In the lab, As2Te3 (C2/m) shows a formation enthalpy of -37.7 kJ/mol (monoclinic, 298.15 K). monoclinic arsenic(III) telluride was studied in PET-OMat-S+D3(BJ) (machine-learned potential), where its formation energy from the elements equals 0.0 eV per atom. FeMo4Nb5 (P4/mmm) was studied in SevenNet-0 (machine-learned potential), where its formation energy from the elements equals -0.2 eV per atom. Within DFT-LDA, Ti2TaMoS8 (Imm2) (remark: doubtful: it includes the strain energy of another functional's geometry) is found to have a formation energy from the elements of -1.3 eV per atom. B2 RuV was studied in GGA-PBEsol, where its formation energy from the elements equals -0.2 eV per atom. Within DFT-LDA, Ga2AlN2P (P63mc) (remark: doubtful: it includes the strain energy of another functional's geometry) is found to have a formation energy from the elements of -0.7 eV per atom. stannite Cu2CdGeSe4 (I-42m) was studied in MACE-MPA-0 (machine-learned potential), where its formation energy from the elements equals -0.4 eV per atom. Ge4MoTaTi4Zr2 (I4mm) was studied in SCAN (remark: doubtful: it includes the strain energy of another functional's geometry), where its formation energy from the elements equals -0.6 eV per atom. Within MACE-MPA-0+D3(BJ) (machine-learned potential), O7Sb2Te2 (C2/m) is found to have a formation energy from the elements of -1.3 eV per atom. Within GGA-PBEsol, Au5Ag6Ga (Immm) is found to have a formation energy from the elements of -0.1 eV per atom. Al3Ga2InP6 (R3) was studied in GGA-PBEsol, where its formation energy from the elements equals -0.4 eV per atom. Within rev-vdW-DF2, Fr2I6Th (P-3m1) (remark: doubtful: it includes the strain energy of another functional's geometry) is found to have a formation energy from the elements of -1.7 eV per atom. BiCa3NSbSc (C2/c) was studied in optB88-vdW (remark: doubtful: it includes the strain energy of another functional's geometry), where its formation energy from the elements equals -1.4 eV per atom. Sn2Sr3Zn2 (Immm) was studied in GGA-PBEsol, where its formation energy from the elements equals -0.5 eV per atom. Within WC, Co2Ni3Si10 (Immm) (remark: doubtful: it includes the strain energy of another functional's geometry) is found to have a formation energy from the elements of -0.5 eV per atom. Within OFR2, CPbSn2 (Pmn2_1) (remark: doubtful: it includes the strain energy of another functional's geometry) is found to have a formation energy from the elements of 0.6 eV per atom. ordered Mg0.25Hg0.75S0.25Te0.75 (Pm) was studied in GGA-PBEsol, where its formation energy from the elements equals -0.3 eV per atom.